Calculated properties

According to r2SCAN meta-GGA, rhombohedral Zn16AgY2 (R3m, no. 160) has an energy of formation of -0.28 eV per atom.
At the r²SCAN+rVV10 level, monoclinic Mo2Zn3O9 (P21/m, no. 11) shows an energy of formation of -1.93 eV per atom.
At the r2SCAN meta-GGA level, monoclinic zinc diarsenide shows an energy of formation of -0.23 eV per atom. Measurements on it find a formation enthalpy of -41.8 kJ/mol (single crystal, 298.15 K).
According to r²SCAN+rVV10, La2O2(O2) (C2/m) has an energy of formation of -3.20 eV per atom.
According to OFR2, tetragonal Co2Fe (P4/mmm, no. 123) has an energy of formation of -0.06 eV per atom.
At the r2SCAN meta-GGA level, orthorhombic Pt12LaB6 (Cmc21, no. 36) shows an energy of formation of -0.41 eV per atom.
At the r2SCAN meta-GGA level, rhombohedral PdMnTi2Sb2 (R3m, no. 160) shows an energy of formation of -0.53 eV per atom.
At the r2SCAN meta-GGA level, tetragonal AlBe2Ru2 (I4/mmm, no. 139) shows an energy of formation of -0.35 eV per atom.
According to r²SCAN+rVV10, rhombohedral VGaF6 (R-3, no. 148) has an energy of formation of -3.12 eV per atom.
At the r²SCAN+rVV10 level, orthorhombic IrLaCa2 (Cmcm, no. 63) shows an energy of formation of -0.40 eV per atom.
According to r2SCAN meta-GGA, monoclinic Sc2GeTe4 (C2/m, no. 12) has an energy of formation of -1.00 eV per atom.
According to r²SCAN+rVV10, SrAl2Ge2 (P-3m1) has an energy of formation of -0.49 eV per atom.